Compound  Case  Functional  Remark  Electric potential of the vacuum above relative to the vacuum below [V]
monolayer PtSe2 supported by a polar CuGaP2Se6 monolayer  √3×√3/1×1 supercell, twist angle 30°, polar layer strained to match, its polarization pointing away from PtSe2, which is on its Cu-free side  HSE06-D3(BJ) on r2SCAN+rVV10 geometries  not checked against measurements  -0.489